According to transition-state theory with Eckart tunneling on PW6B95-D3(BJ)//ωB97X-D3(BJ), the gas-phase reaction Mo(MeCp)(CO)2(NO) + SiH(NH2)3 → MoH(CO)2(NO) + Si(NH2)3(cyclo[C(CH3)CHCHCHCH]) (second reactant: a molecular model of a hydride on nitride; surface modeled: silicon nitride) (remark: not checked against measurements; in ωB97M-V at 300 °C it's limited by the products' separation, so only an upper bound; another of the model's groups binds in the highest saddle, which may lie too low) has a common logarithm of the high-pressure limiting rate coefficient in cm³ molecule⁻¹ s⁻¹ at 100 °C of -52.3, a common logarithm of the high-pressure limiting rate coefficient in cm³ molecule⁻¹ s⁻¹ at 200 °C of -42.9, a common logarithm of the high-pressure limiting rate coefficient in cm³ molecule⁻¹ s⁻¹ at 300 °C of -36.7 and a common logarithm of the high-pressure limiting rate coefficient in cm³ molecule⁻¹ s⁻¹ at 400 °C of -32.3. According to transition-state theory with Eckart tunneling on CCSD(T)//ωB97X-D3(BJ), the gas-phase conversion of MoOCl₄ to MoO(CH₃O)Cl₃ via protonolysis by CH₃OH with release of HCl (remark: the same calculation in ωB97M-V missed its lab check on rates; its basis overbinds saddles with such heavy atoms, so the barrier is probably too low) has a common logarithm of the high-pressure limiting rate coefficient in cm³ molecule⁻¹ s⁻¹ at 100 °C of -14.9, a common logarithm of the high-pressure limiting rate coefficient in cm³ molecule⁻¹ s⁻¹ at 200 °C of -14.8, a common logarithm of the high-pressure limiting rate coefficient in cm³ molecule⁻¹ s⁻¹ at 300 °C of -14.6 and a common logarithm of the high-pressure limiting rate coefficient in cm³ molecule⁻¹ s⁻¹ at 400 °C of -14.5. At the transition-state theory with Eckart tunneling on PW6B95-D3(BJ)//ωB97X-D3(BJ) level, the gas-phase oxidative addition Ru(acac)2(CO) + NH3 → RuH(acac)2(NH2)(CO) (acac: acetylacetonate) (remark: the same calculation in ωB97M-V missed its lab check on rates; may be far slower at low pressure; the pair may be trapped as a complex) shows a common logarithm of the high-pressure limiting rate coefficient in cm³ molecule⁻¹ s⁻¹ at 100 °C of -42.5, a common logarithm of the high-pressure limiting rate coefficient in cm³ molecule⁻¹ s⁻¹ at 200 °C of -36.3, a common logarithm of the high-pressure limiting rate coefficient in cm³ molecule⁻¹ s⁻¹ at 300 °C of -32.2 and a common logarithm of the high-pressure limiting rate coefficient in cm³ molecule⁻¹ s⁻¹ at 400 °C of -29.3. According to transition-state theory with Eckart tunneling on ωB97M-V//ωB97X-D3(BJ), the gas-phase protolysis MoH2Cp2 + HI → MoH2CpI + CpH (remark: this method missed its lab check on rates) has a common logarithm of the high-pressure limiting rate coefficient in cm³ molecule⁻¹ s⁻¹ at 100 °C of -27.1, a common logarithm of the high-pressure limiting rate coefficient in cm³ molecule⁻¹ s⁻¹ at 200 °C of -24.2, a common logarithm of the high-pressure limiting rate coefficient in cm³ molecule⁻¹ s⁻¹ at 300 °C of -22.3 and a common logarithm of the high-pressure limiting rate coefficient in cm³ molecule⁻¹ s⁻¹ at 400 °C of -21.0. At the transition-state theory with Eckart tunneling on PBE0-D3(BJ)//ωB97X-D3(BJ) level, the gas-phase formation of Rh(SiH₃)(CO)₄ and SiH₄ from RhH(CO)₄ and Si₂H₆ by silylation (remark: not checked against measurements) shows a common logarithm of the high-pressure limiting rate coefficient in cm³ molecule⁻¹ s⁻¹ at 100 °C of -40.2, a common logarithm of the high-pressure limiting rate coefficient in cm³ molecule⁻¹ s⁻¹ at 200 °C of -34.8, a common logarithm of the high-pressure limiting rate coefficient in cm³ molecule⁻¹ s⁻¹ at 300 °C of -31.2 and a common logarithm of the high-pressure limiting rate coefficient in cm³ molecule⁻¹ s⁻¹ at 400 °C of -28.7. At the transition-state theory with Eckart tunneling on ωB97M-V//ωB97X-D3(BJ) level, the gas-phase reaction HF + cyclo[NHSiH2NHSiH2] → NH2SiH2NHSiH2F (second reactant: a molecular model of a silazane ring of two Si; surface modeled: silicon nitride) (remark: not checked against measurements; a structure keeps a stray imaginary mode) shows a common logarithm of the high-pressure limiting rate coefficient in cm³ molecule⁻¹ s⁻¹ at 100 °C of -17.8, a common logarithm of the high-pressure limiting rate coefficient in cm³ molecule⁻¹ s⁻¹ at 200 °C of -16.8, a common logarithm of the high-pressure limiting rate coefficient in cm³ molecule⁻¹ s⁻¹ at 300 °C of -16.1 and a common logarithm of the high-pressure limiting rate coefficient in cm³ molecule⁻¹ s⁻¹ at 400 °C of -15.6. According to transition-state theory with Eckart tunneling on PW6B95-D3(BJ)//ωB97X-D3(BJ), the gas-phase reaction C6H5NH2 + SiCl(OSiH3)3 → HCl + Si(OSiH3)3(NHC6H5) (second reactant: a molecular model of a chloride; surface modeled: silica) (remark: not checked against measurements) has a common logarithm of the high-pressure limiting rate coefficient in cm³ molecule⁻¹ s⁻¹ at 100 °C of -23.9, a common logarithm of the high-pressure limiting rate coefficient in cm³ molecule⁻¹ s⁻¹ at 200 °C of -22.6, a common logarithm of the high-pressure limiting rate coefficient in cm³ molecule⁻¹ s⁻¹ at 300 °C of -21.7 and a common logarithm of the high-pressure limiting rate coefficient in cm³ molecule⁻¹ s⁻¹ at 400 °C of -21.0. According to transition-state theory with Eckart tunneling on ωB97M-V//ωB97X-D3(BJ), the gas-phase oxygen transfer Ir(acac) + N2O → IrO(acac) + N2 (acac: acetylacetonate) (remark: this method missed its lab check on rates; in ωB97M-V at 300 °C it's limited by collisions, so only an upper bound; needs a change of spin, so may be far slower; overstated, as the saddle lies below the reactants; strong spin-orbit coupling is left out) has a common logarithm of the limiting high-pressure second-order rate constant in cm³/(molecule·s) at 100 °C via the singlet pathway of -9.4, a common logarithm of the limiting high-pressure second-order rate constant in cm³/(molecule·s) at 200 °C via the singlet pathway of -9.4, a common logarithm of the limiting high-pressure second-order rate constant in cm³/(molecule·s) at 300 °C via the singlet pathway of -9.4 and a common logarithm of the limiting high-pressure second-order rate constant in cm³/(molecule·s) at 400 °C via the singlet pathway of -9.7. At the transition-state theory with Eckart tunneling on PW6B95-D3(BJ)//ωB97X-D3(BJ) level, the bimolecular gas-phase abstraction step SiCl₃ + WF₆ → SiCl₃F + WF₅ (remark: not checked against measurements; strong spin-orbit coupling is left out) shows a common logarithm of the high-pressure limiting rate coefficient in cm³ molecule⁻¹ s⁻¹ at 100 °C of -13.8, a common logarithm of the high-pressure limiting rate coefficient in cm³ molecule⁻¹ s⁻¹ at 200 °C of -13.8, a common logarithm of the high-pressure limiting rate coefficient in cm³ molecule⁻¹ s⁻¹ at 300 °C of -13.9 and a common logarithm of the high-pressure limiting rate coefficient in cm³ molecule⁻¹ s⁻¹ at 400 °C of -13.9. According to transition-state theory with Eckart tunneling on ωB97M-V//ωB97X-D3(BJ), the gas-phase reaction Zr(N(CH3)2)4 + SiH3NHSiH3 → Zr(N(SiH3)2)(N(CH3)2)3 + HN(CH3)2 (second reactant: a molecular model of an imide bridge; surface modeled: silicon nitride) (remark: not checked against measurements; overstated, as the saddle lies below the reactants) has a common logarithm of the high-pressure limiting rate coefficient in cm³ molecule⁻¹ s⁻¹ at 100 °C of -16.1, a common logarithm of the high-pressure limiting rate coefficient in cm³ molecule⁻¹ s⁻¹ at 200 °C of -16.1, a common logarithm of the high-pressure limiting rate coefficient in cm³ molecule⁻¹ s⁻¹ at 300 °C of -16.0 and a common logarithm of the high-pressure limiting rate coefficient in cm³ molecule⁻¹ s⁻¹ at 400 °C of -15.9. At the transition-state theory with Eckart tunneling on r2SCAN-D4//ωB97X-D3(BJ) level, the gas-phase reaction Ru(dmbd)(CO)2 + C6H5OH → RuH(OC6H5)(dmbd)(CO)2 (second reactant: a molecular model of a phenolic hydroxyl; surface modeled: an oxidised carbon mask, or a resist; dmbd: 2,3-dimethylbutadiene) (remark: not checked against measurements; part of the path wasn't followed, so the barrier may be higher) shows a common logarithm of the high-pressure limiting rate coefficient in cm³ molecule⁻¹ s⁻¹ at 100 °C of -24.6, a common logarithm of the high-pressure limiting rate coefficient in cm³ molecule⁻¹ s⁻¹ at 200 °C of -22.9, a common logarithm of the high-pressure limiting rate coefficient in cm³ molecule⁻¹ s⁻¹ at 300 °C of -21.7 and a common logarithm of the high-pressure limiting rate coefficient in cm³ molecule⁻¹ s⁻¹ at 400 °C of -20.9. At the transition-state theory with Eckart tunneling on r2SCAN-D4//ωB97X-D3(BJ) level, the gas-phase conversion of TaCl₅ to Ta(CH₃O)Cl₄ via protonolysis by CH₃OH with release of HCl (remark: the same calculation in ωB97M-V missed its lab check on rates; overstated, as the saddle lies below the reactants) shows a common logarithm of the high-pressure limiting rate coefficient in cm³ molecule⁻¹ s⁻¹ at 100 °C of -11.6, a common logarithm of the high-pressure limiting rate coefficient in cm³ molecule⁻¹ s⁻¹ at 200 °C of -12.0, a common logarithm of the high-pressure limiting rate coefficient in cm³ molecule⁻¹ s⁻¹ at 300 °C of -12.3 and a common logarithm of the high-pressure limiting rate coefficient in cm³ molecule⁻¹ s⁻¹ at 400 °C of -12.4.